| formula | symmetry | system | method | result | measured |
|---|---|---|---|---|---|
| BiCl3 | P63/m | no spin | r2SCAN+rVV10 | density ρ 5.22 g/cm3; cohesion energy 2.83 eV atom⁻¹ | BiCl3 (Pna21): density 4.75 g/cm³ (given as specific gravity), cohesive energy 951.2 kJ/mol (298 K, standard enthalpy of atomisation) |
| RhIr8Pt | P4/m | - | r2SCAN | density ρ 21.39 g/cm3; formation energy ΔEcp relative to the most competing phases 27 meV per atom; cohesion energy 6.80 eV atom⁻¹; density of states at the Fermi level 1.02 per eV per atom | - |
| Cs2CaTe2 | Ibam | - | r2SCAN+rVV10 | density ρ 3.80 g/cm3; formation energy ΔEcp relative to the most competing phases 46 meV per atom; cohesion energy 3.24 eV atom⁻¹ | - |
| Cs2HgS2 | Ibam | - | r2SCAN+rVV10 | density ρ 5.06 g/cm3; formation energy ΔEcp relative to the most competing phases 39 meV per atom; cohesion energy 2.70 eV atom⁻¹ | - |
| ScO(OH)·H2O | P2_1 | - | r2SCAN+D4 | density ρ 2.46 g/cm3; formation energy ΔEcp relative to the most competing phases 30 meV per atom | Sc(OH)3 (Im-3): density 2.65 g/cm³ |
| RaPd2Ge | Pmmn | - | r2SCAN | density ρ 8.66 g/cm3; formation energy ΔEcp relative to the most competing phases 1 meV per atom; cohesion energy 4.04 eV atom⁻¹; density of states at the Fermi level 0.40 per eV per atom | - |
| gamma-Sr2GeSe4 | - | - | r2SCAN | density ρ 4.54 g/cm3; formation energy ΔEcp relative to the most competing phases -16 meV per atom; cohesion energy 4.02 eV atom⁻¹ | density 4.66 g/cm³ (orthorhombic, calculated from lattice parameters) |
| KTlO | P21/m | - | r2SCAN+rVV10 | density ρ 6.02 g/cm3; cohesion energy 3.15 eV atom⁻¹ | - |
| RbAsSe2 | P-1 | - | r2SCAN+rVV10 | density ρ 4.17 g/cm3; cohesion energy 3.02 eV atom⁻¹ | - |
| La2Ni2AsP | P-6m2 | - | r2SCAN | density ρ 6.99 g/cm3; formation energy ΔEcp relative to the most competing phases 30 meV per atom; cohesion energy 5.12 eV atom⁻¹; density of states at the Fermi level 0.34 per eV per atom | - |
| D022 VAl3 | I4/mmm | - | r2SCAN | density ρ 3.79 g/cm3; formation energy ΔEcp relative to the most competing phases -108 meV per atom; cohesion energy 4.20 eV atom⁻¹; density of states at the Fermi level 0.17 per eV per atom | - |
| TiCo2Si2 | I4/mmm | - | r2SCAN | density ρ 5.87 g/cm3; formation energy ΔEcp relative to the most competing phases 106 meV per atom; cohesion energy 5.24 eV atom⁻¹; density of states at the Fermi level 0.49 per eV per atom | - |